Crystal; Space group; System; Method; Remark; Result
Rb4HCl3; P4/mmm; -0.5% biaxial strain in the (100) plane; PBE; -; "strain energy 0.368 meV atom⁻¹; half-trace of the in-plane stress tensor (compression negative) -0.132 GPa"
La4HfZr2O12; R-3, rhombohedral; [11-20] axis strained by +2%, remaining dimensions unchanged; PET-OMat-S (machine-learned potential); -; "strain energy 4.774 meV atom⁻¹; uniaxial stress σ (positive in tension) 5.393 GPa"
Ge3SiO8; R-3; +2.4% biaxial strain in the (0001) plane; rigid-ion Morse (force field); -; "strain energy 15.10 meV atom⁻¹; half-trace of the in-plane stress tensor (compression negative) 11.12 GPa"
TaW2MoN4; P-3m1, trigonal; (0001) biaxial strain, ε∥ = -2.4%, ε⊥ = 0; r2SCAN; doubtful; strain energy 34.34 meV atom⁻¹
CdHgZnS3; P3m1; -3.6% biaxial strain in the (0001) plane, other dimensions held; SevenNet-0 (machine-learned potential); -; "strain energy 26.35 meV atom⁻¹; half-trace of the in-plane stress tensor (compression negative) -5.184 GPa"
RbLuSe2; R-3m, rhombohedral; under +2.25% shear between [11-20] and [1-100]; revPBE+D3; -; "strain energy 1.388 meV atom⁻¹; τ 0.646 GPa"
MgZnO2; P-4m2; -0.75% biaxial strain in the (001) plane; PBE; -; "strain energy 0.486 meV atom⁻¹; half-trace of the in-plane stress tensor (compression negative) -0.782 GPa"
WO3; Pm-3m; -0.8% biaxial strain in the (111) plane; PBE; -; "strain energy 1.810 meV atom⁻¹; half-trace of the in-plane stress tensor (compression negative) -2.377 GPa"
ZnCuRh4O8; F-43m; -3.6% biaxial strain in the (111) plane, other dimensions held; PET-OMAD-S (machine-learned potential); -; "strain energy 37.08 meV atom⁻¹; half-trace of the in-plane stress tensor (compression negative) -16.60 GPa"
ordered RuGe0.25Si0.75; R3, rhombohedral; [0001] axis strained by +4.5%, remaining dimensions unchanged; MACE-MPA-0 (machine-learned potential); -; "strain energy 24.55 meV atom⁻¹; uniaxial stress σ (positive in tension) 11.98 GPa"
LiAgCl2; R-3m; +1.6% uniaxial strain along [1-100], other dimensions held; PBEsol; -; "strain energy 0.619 meV atom⁻¹; uniaxial stress σ (positive in tension) 0.845 GPa"
Ga6Al2NP7; Pm, monoclinic; under biaxial strain of +1.6% in the (100) plane; MACE-MPA-0+D3(BJ) (machine-learned potential); -; "strain energy 4.847 meV atom⁻¹; half-trace of the in-plane stress tensor (compression negative) 2.528 GPa"
ordered In0.5Al0.5BN2; Pm, monoclinic; under biaxial strain of +1% in the (010) plane; PBE; -; "strain energy 2.319 meV atom⁻¹; half-trace of the in-plane stress tensor (compression negative) 4.126 GPa"
S; P3_221, trigonal; under biaxial strain of +1.5% in the (0001) plane; PBEsol+D3; -; "strain energy 1.117 meV atom⁻¹; half-trace of the in-plane stress tensor (compression negative) 0.515 GPa"
Pb3S2Se; P-3m1; -1% biaxial strain in the (0001) plane; PBEsol; -; "strain energy 1.391 meV atom⁻¹; half-trace of the in-plane stress tensor (compression negative) -0.811 GPa"
4H-SiC; P6_3mc, hexagonal; (0001) biaxial strain, ε∥ = +1.5%, ε⊥ = 0; GFN1-xTB (tight binding); -; "strain energy 7.992 meV atom⁻¹; half-trace of the in-plane stress tensor (compression negative) 7.328 GPa"